{"formula": "an In vacancy near the interface of Al2O3 on In-terminated InP(001)", "case": "1.2 Å into the InP from interface 1, the upper cation-terminated (001) face of InP against Al2O3, at a site bonded to 2 O + 2 P", "xc": "TASK", "remark": "one site in one model; includes a wider rearrangement of the stack; not converged with the cell's size; the same calculation in HSE06 missed its lab check", "+1/-1 trap level above the InP valence band edge [eV]": 0.81}
{"formula": "a P vacancy near the interface of HfO2 on In-terminated InP(001)", "case": "2.0 Å into the InP from interface 2, the lower cation-terminated (001) face of InP against HfO2, at a site bonded to 4 In", "xc": "HISS", "remark": "one site in one model; one charge is only metastable; includes a wider rearrangement of the stack; the same calculation in HSE06 missed its lab check", "-1/-2 trap level above the InP valence band edge [eV]": 2.18}